With DFT-PBE, we obtain for orthorhombic Co$_{2}$PtPd (Cmmm) (opposite spins on successive (001) layers) a magnetic moment per atom of 0.0 Bohr magnetons per atom. With SCAN, we obtain for cubic PtMn$_{3}$ (Pm$\bar{3}$m) (remark: not the ground state) a magnetic moment per atom of 2.4 Bohr magnetons per atom. Calculations on hexagonal FeNbAs$_{2}$Cl$_{2}$ (P$\bar{6}$m2) (+1% isotropic strain within the (0001) plane) with DFT-PBE yield a magnetic moment per atom of 0.1 Bohr magnetons per atom. With DFT (r2SCAN), we obtain for Re2S3Te (P3m1) a magnetic moment per atom of 0.1 Bohr magnetons per atom.